Simulation summary

Y8NiSe4S3 (R-3m) by r2SCAN -> hyperbolic bandwidth 0.00 eV, mean imaginary dielectric constant ε₂ due to interband transitions at wavelengths of 800 to 2500 nm 25
Y2Mg3In3 (Pmmm) by r2SCAN -> hyperbolic bandwidth 0.00 eV, mean imaginary dielectric constant ε₂ due to interband transitions at wavelengths of 800 to 2500 nm 28
Ga5Sn4 (I4/mmm, tetragonal) by r2SCAN -> hyperbolic bandwidth 0.00 eV, mean imaginary dielectric constant ε₂ due to interband transitions at wavelengths of 800 to 2500 nm 52
RhPd6Pt (P4/mmm) by r2SCAN -> hyperbolic bandwidth 0.00 eV, mean imaginary dielectric constant ε₂ due to interband transitions at wavelengths of 800 to 2500 nm 54
Ca3ZnSc3S8 (R-3m, rhombohedral) by r2SCAN -> hyperbolic bandwidth 0.00 eV, mean imaginary dielectric constant ε₂ due to interband transitions at wavelengths of 800 to 2500 nm 0.40
Mg4PtCu2 (R-3m, rhombohedral) by r2SCAN -> hyperbolic bandwidth 0.00 eV, mean imaginary dielectric constant ε₂ due to interband transitions at wavelengths of 800 to 2500 nm 33
Mg8NiPt2 (Immm, orthorhombic) by r2SCAN -> hyperbolic bandwidth 0.00 eV, mean imaginary dielectric constant ε₂ due to interband transitions at wavelengths of 800 to 2500 nm 44
Ti3Ta2Mn3 (Immm, orthorhombic) by r2SCAN -> hyperbolic bandwidth 0.00 eV, mean imaginary dielectric constant ε₂ due to interband transitions at wavelengths of 800 to 2500 nm 38
LaNi4ZnGa2 (R-3m, rhombohedral) by r2SCAN -> hyperbolic bandwidth 0.00 eV, mean imaginary dielectric constant ε₂ due to interband transitions at wavelengths of 800 to 2500 nm 43
Ba2Rh3PtSn4 (P-4m2) by r2SCAN -> hyperbolic bandwidth 0.00 eV, mean imaginary dielectric constant ε₂ due to interband transitions at wavelengths of 800 to 2500 nm 35
Cu3SiSe4 (I-42m, tetragonal) by r2SCAN -> hyperbolic bandwidth 0.00 eV, mean imaginary dielectric constant ε₂ due to interband transitions at wavelengths of 800 to 2500 nm 5.3
Y6RuIr5 (Immm) by r2SCAN -> hyperbolic bandwidth 0.00 eV, mean imaginary dielectric constant ε₂ due to interband transitions at wavelengths of 800 to 2500 nm 49
Sc4Ni3Au (R-3m, rhombohedral) by r2SCAN -> hyperbolic bandwidth 0.00 eV, mean imaginary dielectric constant ε₂ due to interband transitions at wavelengths of 800 to 2500 nm 9.7
Y2Pd2In (Cmmm, orthorhombic) by r2SCAN -> hyperbolic bandwidth 0.00 eV, mean imaginary dielectric constant ε₂ due to interband transitions at wavelengths of 800 to 2500 nm 28
Sr2Ag3Zn2 (C2/m, monoclinic) by r2SCAN -> hyperbolic bandwidth 0.00 eV, mean imaginary dielectric constant ε₂ due to interband transitions at wavelengths of 800 to 2500 nm 34
ZrZn4 (Imma, orthorhombic) by r2SCAN -> hyperbolic bandwidth 0.00 eV, mean imaginary dielectric constant ε₂ due to interband transitions at wavelengths of 800 to 2500 nm 33
Mg2Pt2In (P4/mbm, tetragonal) by r2SCAN -> hyperbolic bandwidth 0.00 eV, mean imaginary dielectric constant ε₂ due to interband transitions at wavelengths of 800 to 2500 nm 57
Cu2AgAu2Ga2 (C2/m) by r2SCAN -> hyperbolic bandwidth 0.00 eV, mean imaginary dielectric constant ε₂ due to interband transitions at wavelengths of 800 to 2500 nm 50
TbRhSi3 (I4mm, tetragonal) by r2SCAN -> hyperbolic bandwidth 0.00 eV, mean imaginary dielectric constant ε₂ due to interband transitions at wavelengths of 800 to 2500 nm 32
Sr2Ag4In3 (Cmce, orthorhombic) by r2SCAN -> hyperbolic bandwidth 0.00 eV, mean imaginary dielectric constant ε₂ due to interband transitions at wavelengths of 800 to 2500 nm 49
Y4Rh2Ir (R-3m, rhombohedral) by r2SCAN -> hyperbolic bandwidth 0.00 eV, mean imaginary dielectric constant ε₂ due to interband transitions at wavelengths of 800 to 2500 nm 33
Ba2Sr2PdAu2 (C2/m, monoclinic) by r2SCAN -> hyperbolic bandwidth 0.00 eV, mean imaginary dielectric constant ε₂ due to interband transitions at wavelengths of 800 to 2500 nm 24
NiIr (P-6m2, hexagonal) by r2SCAN -> hyperbolic bandwidth 0.00 eV, mean imaginary dielectric constant ε₂ due to interband transitions at wavelengths of 800 to 2500 nm 56
Hf2NbIr (P4/mmm, tetragonal) by r2SCAN -> hyperbolic bandwidth 0.00 eV, mean imaginary dielectric constant ε₂ due to interband transitions at wavelengths of 800 to 2500 nm 48